DFT results

## bare (110) face of molybdenum, reaction FC6H4NH2 → C6H5FN* + H* (by N-H scission), slab cell with a surface area of 1.12 nm²
RPBE//r²SCAN+rVV10 results
remark: not checked against measurements
reaction energy (from the separated reactants to the adsorbed products, with the surface annealed): -1.34 eV

## reaction cyclo[C(C(C)2)CCC(CH3)(O)CHCH]* → cyclo[C(CC)CCC(CH3)(O)CHCH]* + C* on Ru(10-11)
r²SCAN+rVV10//rev-vdW-DF2 results
remark: not checked against measurements
reaction energy (each species adsorbed separately): -0.84 eV